At the r²SCAN level, tin in place of an nickel atom in amorphous Ni50Zr50 (average over sites) (remark: a learned potential made the glass) shows a Bader charge on the Sn atom of -1.33 e, a Bader atomic volume of Sn of 26.3 Å^3, a magnetic moment of the tin atom, m(Sn) of 0 μB and a first-neighbour distance of the Sn atom of 2.63 Å.
At the r²SCAN level, a tin substitutional on aluminum in RhAl (Pm-3m) shows a Bader charge on Sn of 0.73 e, a Sn site moment, m(Sn) of 0 μB, an Ω_rel of 8.0 Å^3, a minimum Sn-Rh distance of 2.63 Å and a minimum Sn-Al distance of 3.02 Å.
At the r²SCAN level, an additional tin atom in the amorphous Ti35Al15N50 matrix (optimized from starting points in the largest free-volume pockets, avg. over sites) (remark: a learned potential made the glass) shows a net Bader charge on Sn at the saddle point of the lowest-barrier jump of 0.16 e, a volume assigned to tin by Bader partitioning at the transition state of the lowest-activation-energy hop of 23.4 Å^3, a magnetic moment of Sn at the saddle point of the jump with the lowest migration barrier of 0 μB and a distance from Sn to its nearest atom at the easiest hop's saddle of 2.25 Å.
At the r2SCAN on r2SCAN+rVV10 geometries level, a Sn atom (in C2H7OSn; bonded to O and 2 C, and to O of the surface) of the adsorbed product of the step O-SnMe3* + H2O → O-SnMe2(OH)* + CH4 (earlier: SnMe4 binds at O-H and loses Me as CH4) on amorphous InGaZnO4 surface with OH at an areal density of 6.9 nm⁻² (coverage = 0.86/nm2) (remark: one small patch, and a learned potential made the glass; the surface is metastable, as it has a lower form; the product may have lower forms) shows a net Bader charge of the tin atom in the ground state of 1.92 e, an atoms-in-molecules (AIM) charge on Sn with the core vacancy present and its charge counted of 2.12 e and a Bader electron gain ΔN of the adsorbate in response to core ionization (overestimates the transferred charge) of 0.23.
According to r²SCAN, one excess Sn atom in hydrogenated a-SiCN at 21 at.% H (charge state 0, averaged over cells) (remark: the glass is a bond-switching model; the guest binds to a flaw of the glass in some cells) has a Bader charge of Sn at the start of migration of 0.99 e, an initial-state total magnetic moment for migration of 0.0 μB, a distance from Sn to its nearest atom at the start of migration of 2.09 Å and a network deformation energy of the glass in the initial configuration of the diffusion hop of 0.69 eV.
According to r²SCAN, an additional tin atom in the amorphous Si4O5N2 matrix (charge state 0, averaged over the lowest-energy site in each cell) (remark: a learned potential made the glass) has a Bader charge on the Sn atom of 0.93 e and a N↑ − N↓ of 0.0 μB.
At the r²SCAN level, interstitial tin (Sn(i)) diffusion in Mo2C (Pbcn) (b > c > a) shows a Q_B(Sn, TS) from Bader charge analysis of 0.25 e, a magnetic moment of Sn at the transition state of 0 μB, a saddle-point relaxation volume of 22.2 Å^3, a minimum Sn-Mo distance at the transition state of 2.41 Å and a minimum Sn-C distance at the transition state of 2.77 Å.